Simulation summary

Crystal, Symmetry, System, Theory, Remark, Result
reaction of the F⁻ anion with Si(OH)₂F–OSi(OH)₃ (model compound for SiO₂) that cleaves the Si–O linkage in water, -, "with 2 extra explicit water molecules and 1 M etchant, via an associative route", DLPNO-CCSD(T)/CBS//B3LYP-D4 plus ωB97M-V/SMD solvation, this method missed its lab check; the change with temperature is unreliable, "log10 of the Eyring rate per bond in s⁻¹ (80 °C, 1 mol/L of etchant) 3.8"
the gas-phase dissociative ionization e⁻ + BMe2(Me-amd) → BMe(Me-amd)⁺ + CH3 + 2 e⁻, -, "Me-amd: N,N'-dimethylacetamidinato", PBE0-D3(BJ)//ωB97X-D3(BJ), not checked against measurements, thermochemical threshold energy at 0 K 8.45 eV
monoclinic HfO2, P21/c, "Ba on Hf's site next to a vacancy of O, in its lowest form at each charge", r²SCAN, not checked against measurements, lowest principal value of the elastic dipole (positive if it expands the crystal) (charge 0) 7.2 eV; middle principal value of the elastic dipole (positive if it expands the crystal) (charge 0) 11.5 eV; highest principal value of the elastic dipole (positive if it expands the crystal) (charge 0) 21.4 eV
oxygen vacancy in amorphous In–Ga–Zn–O (In:Ga:Zn = 1:4:1), -, S6 (174-atom structural model), HISS + transition-state theory with r²SCAN prefactors, a learned potential made the glass; not checked against measurements; corrected for the glass's own relaxation, "log10 of the diffusivity's Arrhenius prefactor in cm²/s (charge +2, 100 to 400 °C) -2.0"
adsorbate-free RuO₂(110), -, "etch step CCl4(g) → CCl3 (on 1 Ru) + Cl (on 1 Ru), where the CCl3 is held only through its Cl, with no bond from its C to the surface (CCl4 breaking its C-Cl bond), 1.18 nm² surface cell", r²SCAN+rVV10, not checked against measurements; r2SCAN+rVV10's magnetism here may be an artefact, adsorption energy before reaction (negative if bound) -1.20 eV
interstitial F in amorphous In2O3, -, mean over sites, HSE, a learned potential made the glass; not checked against measurements; a lower hop is often missed; one hop doesn't show how mobile it is, "lowest single-hop barrier (charge -1, F moves to another place) 0.97 eV"
wurtzite gallium mononitride, "P6₃mc, No. 186", "substitutional indium impurity at the gallium site next to a substitutional iron impurity at the gallium site, spin-polarized, total moment 5 μB at charge state 0 and 4 μB at charge state -1, not the lowest-energy structure but a metastable one at charge state -1", HSE, -, transition level above valence band (0/-1) 2.74 eV; transition level below conduction band (0/-1) 0.47 eV
Cl_1 on Ir(100), -, -, r²SCAN+rVV10, this method missed its lab check on barriers, hopping diffusion barrier in the easiest direction 0.182 eV